Computed values

At the RPBE level, a lone Co adatom on the Al-alloyed Ru(0001) surface, with Al in 25% of top-layer sites (remark: the same calculation in r2SCAN+rVV10 missed its lab check on metal adatoms; the added element's arrangement is assumed) shows an atomic adsorption energy with respect to the isolated atom (negative means binding) of -3.503 eV.
According to HSE06, a Si dangling bond (backed by two N and one O) near the interface of SiO2 on Si3N4 (d_int = 0.7 Å (in a-Si3N4, from interface #2)) (remark: one site in one model; this method missed its lab check) has a thermodynamic charge-state transition energy (0/-1) measured from the valence band top of amorphous Si3N4 of 2.37 eV.
According to PBEsol, W_4/h-BN monolayer (prior to any reaction with the substrate) (remark: the same calculation in r2SCAN+rVV10 missed its lab check; the flat form isn't level) has an energy of the heaped or upright form less the flat-lying form of -0.09 eV.
According to r2SCAN, an O atom (bonded to 2 Ga and 1 Zn; 3.35 Å from the defect) at an O vacancy holding one H (charge +1; as H on metal; the missing O was bonded to 1 In and 3 Zn; nearest metals Zn at 1.9 Å, Zn at 1.9 Å, Zn at 2.3 Å, In at 2.4 Å and Ga at 3.6 Å) in amorphous InGaZnO4 generated with a cooling rate of 270 K/ps (remark: such values missed their lab check; a learned potential made the glass) has a ¹⁷O quadrupole coupling C_Q (eQV_zz/h) of 5.33 MHz and an asymmetry parameter η of the electric field gradient tensor of 0.06.
At the scalar-relativistic Hartree-Fock level, an isolated neutral Tc–La atom pair (lowest-energy state found, zero impact parameter, as a function of c.m. collision energy) (remark: not checked against measurements) shows a classical turning point at 3 eV of 1.974 Å, a classical turning point at 10 eV of 1.705 Å, a classical turning point at 30 eV of 1.472 Å, a classical turning point at 100 eV of 1.214 Å, a classical turning point at 300 eV of 0.976 Å and a classical turning point at 1000 eV of 0.716 Å.
At the LDA on r2SCAN+rVV10 geometries level, the 180° domain wall on (010) in polar orthorhombic (Pca21) ZrO2 (with the tetragonal pattern kept and the polar layers in register) (remark: not checked against measurements) shows an areal energy density of the domain wall of 363.1 mJ/m² and an Eb for moving the whole wall by one step via oxygen crossing the cation plane of 477.3 mJ/m².
According to r2SCAN, a pair made of chlorine substituting for oxygen and hydrogen at an interstitial site in alpha-Al2O3 (defect charge +2, C1 point symmetry) has a H-O bond distance at the defect site of 0.987 Å, a H···A distance (A = nearest acceptor faced by the defect H, here O) of 1.734 Å and a total magnetic moment (spin contribution) of 0 μB.
According to r2SCAN, an O atom (bonded to 1 In and 3 Zn; to 1 In and 2 Zn without the defect; 3.30 Å from the defect) at interstitial H (charge +1; as a hydroxyl; nearest metals Zn at 2.3 Å, Ga at 2.4 Å, Ga at 2.7 Å, Zn at 2.8 Å and Zn at 3.2 Å) in amorphous In-Ga-Zn-O (In:Ga:Zn = 1:1:4) (remark: not checked against measurements; a learned potential made the glass; includes a lasting rearrangement of the glass; without the cell's charged background, about 0.2 eV higher per unit of positive charge; with the core hole its sign may differ) has an initial-state O 1s core-level binding energy shift relative to the O average in the defect-free film of -0.09 eV and an initial-state contribution to the O 1s binding energy shift, referenced to the same atom with no defect present of 0.87 eV.
According to PBEsol ΔSCF on r2SCAN geometries, a pair made of carbon substituting for oxygen and fluorine at an interstitial site in α-quartz SiO2 (charge +1, atom: Si with 3 O at 1.59 to 1.60 Å and 1 C at 1.91 Å, 1.9 Å from the defect) (remark: such values missed their lab check; the frozen core may make Si's shifts 10 to 20% too large; less sure, as charge may have moved towards the hole) has a ΔBE(Si 2p) vs. defect-free bulk of 0.83 eV.
At the r2SCAN+rVV10 level, monoclinic (P21/c) HfO2 with uncompensated vacancies on 6.25% of the O sites (stress-free, Hf32O60 cell) shows an ECN of Hf of 6.3, a mean interatomic distance from Hf to its bonded neighbors of 2.120 Å, an ECN of O of 3.4 and a mean interatomic distance from O to its bonded neighbors of 2.122 Å.
At the ωB97M-V/SMD//B3LYP-D4 with 12 explicit outer waters level, TeO2F2(OH)2²⁻ (aq) (octahedral structure, 2S + 1 = 1) shows a total outer-water charge (IAO) of -0.55 e.
At the rev-vdW-DF2 level, rhombohedral boron subnitride B13N2 (remark: not checked against measurements; has imaginary modes; its phonons are doubtful) shows a ΔHf(298 K) from α-B(s) and N2(g, 1 bar), harmonic approximation of -0.225 eV atom⁻¹.